Calculated properties

At the HSE level, a F interstitial defect (F_{i}) in rutile titanium dioxide (remark: a lower state may be missing; the guest may have taken a host atom's site; this method missed its lab check) shows a highest stable charge q of 1 e.

According to ωB97M-V//ωB97X-D3(BJ), the gas-phase dissociative ionization e⁻ + B(CH2Ph)Cl2 → B(CH2Ph)Cl⁺ (rearranged) + Cl + 2 e⁻ (remark: not checked against measurements) has a thermochemical threshold at 0 K of 11.39 eV.

According to r²SCAN-D4//ωB97X-D3(BJ), the gas-phase ion-pair formation e⁻ + GeF4(SMe2) → GeF4⁻ + Me2S⁺ + e⁻ (remark: not checked against measurements) has a thermochemical threshold at 0 K of 7.40 eV.

At the RPBE//rev-vdW-DF2 level, surface-bound CH2NCH on silicon-terminated tetragonal WSi2(112) (remark: the same calculation in rev-vdW-DF2 missed its lab check) shows a ΔE_f (vs. CH4(g), NH3(g), H2(g)) of 3.25 eV.